Simulation summary

compound	functional	remark	reaction energy relative to isolated adsorbed species, without coadsorbate interactions [eV]
dissociation of adsorbed CH₃CH₂CH₂ into adsorbed CH₃CHCH₂ and H on Ru(101̄1)	rev-vdW-DF2	not checked against measurements	-0.50
dissociation of adsorbed CH₃C(CH₃)OH into adsorbed CH₃C(CH₂)OH and H on Mo(110)	RPBE//rev-vdW-DF2	not checked against measurements	-0.77